Computed values

Task: estimate the PBEsol ΔSCF on r2SCAN+rVV10 geometries result for an F atom (in F5Mo; bonded to Mo) of the adsorbed product of the step MoF6 → MoF5* + F* on bare Ru(0001) (coverage 0.99 per nm²) (remark: its lab check passed, but had no case like this; the product may have lower forms).
Answer: F 1s core-level binding energy (CLBE, Fermi-level reference, aligned to one measured peak) 683.98 eV